{"compound": "YScV2Si4S4", "space_group": "I4mm", "method": "r2SCAN", "remark": "doubtful: it includes the strain energy of another functional's geometry", "E_mix (ref. ScVSi2S2 and YVSi2S2, both P4mm) [meV atom⁻¹]": 18.68}
{"compound": "(110) YSc4N5 surface", "space_group": "I4/m", "system": "slab thickness = 5.1 Å", "method": "PBE", "conduction band minimum below the vacuum level [eV]": 2.8}
{"compound": "Ni2PtFe3", "space_group": "C2/m", "method": "PET-OMat-S (machine-learned potential)", "volume per atom [Å3/atom]": 12}
{"compound": "Li4CaMgSi2", "space_group": "R3m", "method": "r2SCAN+D4", "theoretical VBM–CBM gap [eV]": 0.0}
{"compound": "(001) B1 magnesium sulphide surface", "system": "slab thickness = 15.5 Å", "method": "WC", "conduction band minimum below the vacuum level [eV]": 2.7}
{"compound": "2H-tin(IV) sulfide", "system": "ultrathin sheet, 4L", "method": "HSE06@PBE", "theoretical VBM–CBM gap [eV]": 2.2, "observed": "SnS2 (P-3m1): band gap = 2.27 eV (monolayer)"}
{"compound": "cubic palladium disulfide", "method": "PBE", "remark": "doubtful: the average over energy may be far from the value at the Fermi level itself, and can even change the other way", "mean density of states in a window of roughly ±0.4 eV centred on E_F [states/eV per atom]": 0.568}
{"compound": "bismuth(III) arsenate (BiAsO4)", "space_group": "I41/a", "system": "(001) slab, slab thickness = 5.8 Å", "method": "BLYP", "theoretical VBM–CBM gap [eV]": 2.7}
{"compound": "Ca2In2SbAs", "space_group": "Pm", "method": "PBE", "theoretical VBM–CBM gap [eV]": 0.0}
{"compound": "In4GaAlN6", "space_group": "Cm", "method": "MACE-MPA-0 (machine-learned potential)", "lowest q = 0 optical phonon frequency ν_opt (minus sign if imaginary) [cm^-1]": 94.97}
{"compound": "SnSiO4", "space_group": "P2", "method": "PBE", "remark": "doubtful", "harmonic average of the effective mass of holes over crystal directions [m0]": 5.936}
{"compound": "rutile GeO2", "space_group": "P42/mnm", "system": "neutral H interstitial, 24-atom cell, Ge-rich", "method": "PBE", "remark": "doubtful: it includes the strain energy of another functional's geometry", "defect formation energy [eV]": 1.9}